When MnCoGe₂ [Pmn2₁, no. 31] is calculated with r2SCAN meta-GGA (remark: the magnetic order is undecided), the maximum magnetic moment on an individual atom is 3.84 Bohr magnetons, the J_s is 0.76 T, the spin polarization ratio at the Fermi energy (absolute value) is 55 % and the magnetic energy difference ΔE = E_other − E_FM (lowest-energy other order) is 0.0 meV per magnetic atom.
We ran r2SCAN meta-GGA on Li₅Nb₆O₁₈ [P1, no. 1] and found that its bulk modulus B is 106 GPa.
When Y₂MoO₇ [P2₁/c, no. 14] is calculated with r2SCAN+rVV10, the magnetic moment is 0.00 μB/atom.
When CrHf₃N₅ [P3m1, no. 156] is calculated with a learned potential, on a structure that the potential relaxed and DFT didn't, the MLIP-relaxed volume (no DFT relaxation) is 12.55 Å3/atom, the MLFF formation energy E_form of the MLFF-optimised structure without DFT re-optimisation is -1.295 eV/atom and the machine-learned force field energy above the hull of competing phases (MLFF-optimised geometry, not optimised by DFT) is 216 meV per atom.
We ran r2SCAN+rVV10 on Ga₃RhO₆ [R3, no. 146] and found that its V/N is 9.9 Å3/atom.
When La₂Ru₂RhGe [C2/m, no. 12] is calculated with r2SCAN meta-GGA (remark: the magnetic order is undecided), the magnetic moment is 0.04 μB/atom.
When Y₂Si₅ [P4/mmm, no. 123] is calculated with r2SCAN meta-GGA, the density is 3.78 g/cm^3, the formation energy ΔE_cp relative to the most competing phases is 322 meV per atom, the E_coh per atom is 4.74 eV/atom and the total DOS at the Fermi energy is 0.38 per eV per atom.
When Mg₃MnScN₄ [Cm, no. 8] is calculated with HSE06 hybrid DFT, the theoretical smallest direct gap is 2.17 eV and the density is 3.39 g/cm^3.
We ran r2SCAN meta-GGA on Ca₄O₃ [Pmm2, no. 25] and found that its density is 2.82 g/cm^3, its formation energy ΔE_cp relative to the most competing phases is 52 meV per atom, its E_coh per atom is 5.11 eV/atom and its total DOS at the Fermi energy is 0.10 per eV per atom.
When Ti₄CrMnInAl [R3m, no. 160] is calculated with r2SCAN meta-GGA, the maximum magnetic moment on an individual atom is 3.61 Bohr magnetons, the J_s is 0.07 T and the spin polarization ratio at the Fermi energy (absolute value) is 76 %.
We ran r2SCAN+rVV10 on Nb₂S₅ [P2₁/m, no. 11] and found that its magnetic moment is 0.00 μB/atom.
We ran HSE06 hybrid DFT on Cs₃NiO₂ [P4₂/mnm, no. 136] and found that its theoretical band gap is 2.35 eV.